* aqueous cleavage of the Si-O bond of SiF3-OSi(CH3)3 (a cluster model of a silylated oxide or low-k film) by F⁻, associative attack at 1 molar etchant, with 3 more water molecules included explicitly: ωB97M-V/SMD//B3LYP-D4 (remark: this method missed its lab check) electronic energy of the first intermediate (adduct) relative to the separated reactants -91.6 kJ/mol, second-transition-state electronic energy ΔE measured from the isolated reactants (Si–O bond making) -73.6 kJ/mol, E_el(INT2, adduct) − E_el(separated reactants) -95.8 kJ/mol, ΔE(TS3) vs. separated reactants (3 H transfers) -47.0 kJ/mol, electronic energy of INT3 (adduct) relative to the separated reactants -83.4 kJ/mol, electronic energy change from the isolated reactants to the fourth TS (cleavage of the silicon–oxygen bond) -66.8 kJ/mol